DFT results

According to PBEsol on HSE06 geometries, a C dangling bond (backed by three Si) (charge 0; spin moment 1 μB; 1.0 Å into the 4H-SiC from the interface at the C face (000-1) of 4H-SiC; nearest its centre are C at 0.0 Å, Si at 1.8 Å and Si at 1.8 Å) in a stack of atomistic model 3 of SiO2 on the basal planes of 4H-SiC (remark: atoms' shifts narrowly missed their lab check; one small model of the interface) has a defect-induced initial-state C 1s CLS of a single atom at 0.0 Å from the centre of the defect of 0.39 eV, an initial-state contribution to the defect-induced Si 2p binding-energy shift ΔE_B, averaged over 3 atoms at a distance of 1.8 Å from the defect center of -0.06 eV, an initial-state contribution to the defect-induced C 1s binding-energy shift ΔE_B, averaged over 3 atoms at a distance of 2.9 Å from the defect center of 0.05 eV, an initial-state contribution to the defect-induced C 1s binding-energy shift ΔE_B, averaged over 2 atoms at a distance of 3.0 Å from the defect center of -0.01 eV, an initial-state contribution to the defect-induced C 1s binding-energy shift ΔE_B, averaged over 4 atoms at a distance of 3.1 Å from the defect center of 0.00 eV and an initial-state contribution to the defect-induced O 1s binding-energy shift ΔE_B, averaged over 2 atoms at a distance of 3.2 Å from the defect center of -0.03 eV.